Calculated properties

| crystal | symmetry | functional | theoretical band gap [eV] |
|---|---|---|---|
| tetragonal ordered Cd<sub>0.5</sub>Zn<sub>0.5</sub>S | P-4m2 | PBEsol+D3(BJ)+SOC | 1.34 |